Computed values

Q: What does DFT-PBEsol give for Ba2CaSiO5 [No. 111] (remark: doubtful: the cell and its end members may not have kept one structure)?
A: The mixing enthalpy with respect to P-43m Ba3SiO5 and P-43m Ca3SiO5 is 53.92 meV per atom.